Calculated properties

HSE06 gives a neutral titanium-site vacancy in Ti2NbZn in I4/mmm, no. 139 (periodic cell with 36 atoms) a DOS within ~0.4 eV of EF of 0.687 states/eV per atom.